Crystal & Symmetry & System & Method & Remark & Isotropic ¹⁸⁷Re hyperfine coupling a [MHz] & Axial ¹⁸⁷Re hyperfine coupling b (A∥ = a + 2b) [MHz] \\
\hline
diamond cubic Si & Fd-3m & interstitial Re, charge 0, spin 1/2, about D2 symmetry, nucleus: Re with 10 Si at 2.45 to 2.73 Å, part of the defect and with the most spin & HSE06 & transition-metal guests' couplings missed their lab check; sensitive to the k-mesh; the orbital term is left out, and may be large & -70.1 & -65.3 \\